[r2SCAN meta-GGA] RbSn2Cl5 (I4/mcm), Ga at the Sn position (Ga_{Sn}), x_Ga = 25%: net μ_spin per cell = 0.999 μB, max. atomic spin moment ms = 0.400 μB
[AM05] PdAu4Ag4 (100) surface (I4/mmm), 8.6 Å thick: vacuum work function = 4.4 eV
[HSE06 hybrid DFT] SrIn2I4 (C2/m), (100) surface, 12.2 Å film: surface energy γ = 0.0 J/m2
[optPBE-vdW] wurtzite-stannite Cu2CdSiS4, Mn at the Si position (Mn_{Si}), 1 in every 4 substituted (remark: doubtful: it includes the strain energy of another functional's geometry): substitution energy = 0.8 eV
[r2SCAN+D3(BJ)+SOC] IrPt2Al3 (I4/mmm), neutral Al vacancy (next to 4 Al, 2 Ir and 6 Pt), 24-atom cell, from the pure elements (remark: doubtful: it includes the strain energy of another functional's geometry): E_form = 1.9 eV
[DFT (PBEsol)] TiCu2 (010) surface (Cmcm), 6.8 Å thick: density of states within about 0.4 eV of the Fermi energy = 0.753 states/eV per atom
[DFT (PBEsol)] BaSrRu2Te2O12 (C2): formation energy from the elements = -1.6 eV per atom
[SevenNet-l3i5 (machine-learned potential)] Pd3PtIn4 (Im-3m): volume = 18 Å³/atom
[DFT (PBEsol)] NbCu2Zn3 (P4/mmm): density of states within about 0.2 eV of the Fermi energy = 0.379 states/eV per atom, shear modulus (VRH average) = 56.21 GPa, VRH-averaged elastic modulus E = 149.5 GPa, c11 = 197.7 GPa, c12 = 114.3 GPa, c13 = 133.7 GPa
[HSE06 hybrid DFT] YInGeS4 (P21), neutral In vacancy, 28-atom cell: calculated largest gap near EF = 1.880 eV, calculated highest occupied to lowest unoccupied eigenvalue gap = 0.000 eV
[HSE06 hybrid DFT] W2Rh3Zn (P4/mmm): density of states within about 0.2 eV of the Fermi energy = 0.407 states/eV per atom
[HISS] LaAu2AgAl2 (11-20) surface (P-3m1), 11.0 Å thick (remark: doubtful: it includes the strain energy of another functional's geometry): surface energy γ = 1.2 J/m2
[r2SCAN meta-GGA] Sc2InN (10-10) surface (P6_3/mmc), 5.6 Å thick: ⟨dNN⟩ = 2.384 Å, slab thickness between the outermost nuclei = 6.634 Å, shortest interatomic distance d_min = 2.149 Å
[HSE06 hybrid DFT] Cs2LiBi (Cmcm), neutral Li interstitial, 32-atom cell, from the pure elements (remark: doubtful: it includes the strain energy of another functional's geometry): E_form = 0.9 eV
[HSE06 hybrid DFT] Ru2CoAl3 (P-3m1): density of states within about 0.2 eV of the Fermi energy = 0.292 states/eV per atom
[TM] MnNiN2 (I-42d), Zn at the Ni position (Zn_{Ni}), 1 in every 8 substituted: density of states within about 0.4 eV of the Fermi energy = 0.690 states/eV per atom